surface reaction Al(C2H5)3F_ads → Al(C2H5)2F_ads + C2H5_ads on Al3Ti(110), Al termination
functional: r²SCAN+rVV10//rev-vdW-DF2
remark: this method puts whole depositions too far uphill
reaction energy for separately adsorbed reactants and products: -0.22 eV

clean W(100), one impact of a neutral 8 eV He atom, incident along the normal, on a line that passes 1.41 Å from W at the top and 1.74 Å from W at the top, slab at 0 K, depths below the host's highest atom, negative above it
functional: r²SCAN molecular dynamics
remark: the total energy wasn't well conserved; one trajectory, not a mean
total kinetic energy of the slab atoms after 90.6 fs: 0.22 eV